Calculated properties

W3Ru3AlSi2 (P-62m, No. 189), at 8 GPa by PBE -> ΔV/V -3.154 %
NiHgF3 (Pm-3m), spins alternating (111) planes by LDA -> calculated band gap 0.00 eV
CuGaO2 (P4mm, No. 99) by vdW-DF-C09 -> DOS within ~0.2 eV of EF 0.381 states/eV per atom
YSc2In2N5 (Imm2), +2% biaxial strain in the (001) plane by r²SCAN+D3(BJ)+SOC -> calculated band gap 1.44 eV